Calculated properties

formula & case & method & remark & result \\
\hline
amorphous Si₃N₄ with 4.3×10¹⁴ cm⁻² NH₂ and 4.3×10¹⁴ cm⁻² NH & reaction [C5H9O2]* + Mo(CO)6 → [C5H9O2]Mo(CO)5* + CO at a full inhibitor layer of pivalic acid (bound by tBuCOOH + NH2* → C5H9O2* + NH3; 3.4 per nm²), less one molecule per cell,, 10 Pa gas pressure, 1.16 nm² cell & transition-state theory on ωB97M-V//r2SCAN+rVV10 & not checked against measurements; its edge-sharing tetrahedra may be unusually reactive; one patch of a glass that a learned potential made; the slab has a lower form; with estimated vibrations & Arrhenius activation energy of the reaction from the adsorbed state (250 °C) 1.29 eV; log10 of the rate constant of the reaction from the adsorbed state in s⁻¹ (250 °C) 0.2; log10 of the reverse rate constant in s⁻¹ (250 °C) 8.5; log10 of the reaction probability per collision (250 °C) -10.9 \\
bare Cu(111) & reaction Ru(tmm)(CO)3 → Ru(tmm)(CO)2* + CO* (Ru(tmm)(CO)3 = tricarbonyl(trimethylenemethane)ruthenium) at a full inhibitor layer of acetylacetone (enol) (bound by Hacac → C5H7O2* + ½ H2; 2.7 per nm²), less one molecule per cell,, 1.48 nm² cell, gas at 10 Pa & transition-state theory on rev-vdW-DF2//r2SCAN+rVV10 & not checked against measurements; an unconfirmed saddle; the inhibitors move aside, over an unknown barrier; with estimated vibrations & Arrhenius activation energy of the reaction from the adsorbed state (250 °C) 0.56 eV; log10 of the rate constant of the reaction from the adsorbed state in s⁻¹ (250 °C) 7.7; log10 of the reverse rate constant in s⁻¹ (250 °C) 4.0; log10 of the forward rate per site in s⁻¹, ignoring the reverse reaction (250 °C) -0.8 \\
clean Ru(0001) surface & reaction Ru(EtCp)2 → C14H17Ru* + H* (by C-H scission; Ru(EtCp)2 = bis(ethylcyclopentadienyl)ruthenium) at a full inhibitor layer of hexanethiol (bound by HexSH → C6H13S* + ½ H2; 5.7 per nm²), 10 Pa gas pressure, 1.57 nm² cell & transition-state theory on r2SCAN+rVV10 & not checked against measurements; a structure isn't fully relaxed; from a constrained structure, not a true saddle; the inhibitors move aside, over an unknown barrier; with estimated vibrations & Arrhenius activation energy of the reaction from the adsorbed state (250 °C) 5.75 eV; log10 of the prefactor of the reaction from the adsorbed state in s⁻¹ (250 °C) 12.8; log10 of the rate constant of the reaction from the adsorbed state in s⁻¹ (250 °C) -42.6; log10 of the reaction probability per collision (250 °C) -58.0 \\
amorphous Al2O3 with 7.2 OH per nm² & reaction O-H* + SiH3Cl → O-SiH3* + HCl, 1.11 nm² cell, gas at 10 Pa & transition-state theory on rev-vdW-DF2//r2SCAN+rVV10 & this method missed its lab check on sticking probabilities; a higher saddle may lie on the way; includes a surface proton's move; one patch of a glass that a learned potential made; other bonds change too; the saddle may be that of another motion; the slab has a lower form & Arrhenius activation energy of the reaction from the adsorbed state (250 °C) 0.70 eV; log10 of the rate constant of the reaction from the adsorbed state in s⁻¹ (250 °C) 5.7 \\
amorphous HfO2 with 6.7 OH per nm² & reaction O-H* + MoCl5 → O-MoCl4* + HCl, 1.19 nm² cell, gas at 10 Pa & transition-state theory on rev-vdW-DF2//r2SCAN+rVV10 & this method missed its lab check on sticking probabilities; includes a rearrangement of the surface; one patch of a glass that a learned potential made; the saddle may be that of another motion; with estimated vibrations & Arrhenius activation energy of the reaction from the adsorbed state (250 °C) 0.76 eV; log10 of the rate constant of the reaction from the adsorbed state in s⁻¹ (250 °C) 4.6 \\
OH-terminated amorphous SiO₂ (4.1 OH nm⁻²) & reaction [C2H3O2]* + Mo(C6H6)2 → [C2H3O2]Mo(C6H6)* + C6H6 at a full inhibitor layer of acetic acid (bound by AcOH + OH* → C2H3O2* + H2O; 3.4 per nm²), less one molecule per cell,, 10 Pa gas pressure, 1.45 nm² cell & transition-state theory on HSE06-D3(BJ)//r2SCAN+rVV10 & not checked against measurements; from a constrained structure, not a true saddle; one patch of a glass that a learned potential made; the slab has a lower form; with estimated vibrations & Arrhenius activation energy of the reaction from the adsorbed state (250 °C) 1.91 eV; log10 of the rate constant of the reaction from the adsorbed state in s⁻¹ (250 °C) -6.4 \\
OH-terminated amorphous TiO₂ (4.1 OH nm⁻²) & reaction O-H* + SiMe3(NMe2) → O-SiMe3* + HNMe2 (SiMe3(NMe2) = (dimethylamino)trimethylsilane), 10 Pa gas pressure, 1.46 nm² cell & transition-state theory on r2SCAN+rVV10 & this method missed its lab check on sticking probabilities; one patch of a glass that a learned potential made & Arrhenius activation energy of the reaction from the adsorbed state (250 °C) 0.46 eV; log10 of the prefactor of the reaction from the adsorbed state in s⁻¹ (250 °C) 12.7; log10 of the rate constant of the reaction from the adsorbed state in s⁻¹ (250 °C) 8.3; log10 of the reverse rate constant in s⁻¹ (250 °C) 2.7; log10 of the reaction probability per collision (250 °C) -0.6 \\
TiN(111) capped by 1 ML O in the next-layer N positions, with one in three O bearing H & reaction O-H* + HfCpCl3 → O-Hf(C5H5)Cl2* + HCl (HfCpCl3 = trichloro(cyclopentadienyl)hafnium), 10 Pa gas pressure, 0.93 nm² cell & transition-state theory on rev-vdW-DF2//r2SCAN+rVV10 & this method missed its lab check on sticking probabilities; a lower path may exist; other bonds change too & Arrhenius activation energy of the reaction from the adsorbed state (250 °C) 0.73 eV; log10 of the rate constant of the reaction from the adsorbed state in s⁻¹ (250 °C) 4.8; log10 of the reverse rate constant in s⁻¹ (250 °C) 2.2; log10 of the reaction probability per collision (250 °C) -6.3 \\
Si(100)-(2×1), with one H on each dimer atom & reaction pyridine → C5H5N* (in which the surface's Si-Si bond parts), 1.18 nm² cell, gas at 10 Pa & transition-state theory on HSE06-D3(BJ)//r2SCAN+rVV10 & r2SCAN+rVV10 missed its lab check on sticking probabilities & Arrhenius activation energy of the reaction from the adsorbed state (250 °C) 0.87 eV; log10 of the rate constant of the reaction from the adsorbed state in s⁻¹ (250 °C) 3.2; log10 of the reverse rate constant in s⁻¹ (250 °C) 6.2; log10 of the forward rate per site in s⁻¹, ignoring the reverse reaction (250 °C) -5.9 \\
clean W(110) surface & reaction HfCp(NMe2)3 → C11H22HfN3* + H* (by C-H scission; HfCp(NMe2)3 = (cyclopentadienyl)tris(dimethylamido)hafnium) at a full inhibitor layer of iodoethane (bound by EtI → C2H4* + I* + ½ H2; 2.7 per nm²), less one molecule per cell,, 10 Pa gas pressure, 1.48 nm² cell & transition-state theory on rev-vdW-DF2//r2SCAN+rVV10 & not checked against measurements; an unconfirmed saddle; the inhibitors move aside, over an unknown barrier; the reference layer relaxed to a lower form; with estimated vibrations & Arrhenius activation energy of the reaction from the adsorbed state (250 °C) 0.68 eV; log10 of the rate constant of the reaction from the adsorbed state in s⁻¹ (250 °C) 6.5; log10 of the reverse rate constant in s⁻¹ (250 °C) 1.1; log10 of the reaction probability per collision (250 °C) -6.1 \\
bare C54 TiSi₂(001) surface & reaction Ru(chd)(CO)3 → Ru(chd)(CO)2* + CO* (with further changes of bonds; Ru(chd)(CO)3 = tricarbonyl(1,3-cyclohexadiene)ruthenium), 10 Pa gas pressure, 1.57 nm² cell & transition-state theory on r2SCAN+rVV10 & this method missed its lab check on sticking probabilities; includes a rearrangement of the surface; other bonds change too; the adsorbed molecule has a nearly broken bond; the slab has a lower form; with estimated vibrations & Arrhenius activation energy of the reaction from the adsorbed state (250 °C) 0.72 eV; log10 of the prefactor of the reaction from the adsorbed state in s⁻¹ (250 °C) 13.1; log10 of the rate constant of the reaction from the adsorbed state in s⁻¹ (250 °C) 6.2 \\
hydroxylated ZrO₂(1̄11) in the monoclinic phase, with 4.5 bridging OH/nm² & reaction O-H* + HfI4 → O-HfI3* + HI, 10 Pa gas pressure, 1.33 nm² cell & transition-state theory on r2SCAN+rVV10 & this method missed its lab check on sticking probabilities; a lower path may exist; includes a rearrangement of the surface; other bonds change too & Arrhenius activation energy of the reaction from the adsorbed state (250 °C) 1.12 eV; log10 of the prefactor of the reaction from the adsorbed state in s⁻¹ (250 °C) 13.2; log10 of the rate constant of the reaction from the adsorbed state in s⁻¹ (250 °C) 2.4 \\